Crystal; Symmetry; System; Theory; Remark; Result
Ti2N2O; I4/mmm, #139; -; r²SCAN; -; "elastic constant C33 262.0 GPa; elastic constant C44 30.97 GPa; Poisson's ratio (Hill average) 0.382"
NaLi2PBr6; R-3, #148; -; PBEsol+D3(BJ); -; volume 23.9 Å³/atom
ScZrIn; I4mm, #107; -; PBEsol; -; "lowest optical phonon at the zone centre (negative if imaginary) 130.4 cm⁻¹; resistivity from phonons at 300 K (in the basal plane) 21.82 μΩ cm; resistivity from phonons at 300 K (along c) 60.97 μΩ cm; electron-phonon coupling constant λ 0.308; electrons' mean free path at 300 K 5.910 nm"
Mo2W2Se3S5; Cm, #8; -; HSE06+D3(BJ); -; volume 17.5 Å³/atom
Ga2Al2P3Sb; R3m, #160; +6.75% shear strain between [0001] and [1-100]; LDA; doubtful: the gap is so narrow that the bands may be crossed or inverted; calculated band gap 0.14 eV
MgCdZn2O4; Cmmm, #65; -; N12; -; static dielectric constant 26.7
Y3Ru2Ni; P4/mmm, #123; -1% biaxial strain in the (110) plane; LDA; -; volume 18.0 Å³/atom
SrPt2Hg3; P6/mmm, #191; -; HSE06; -; density of states within about 0.2 eV of the Fermi level 0.355 states/eV per atom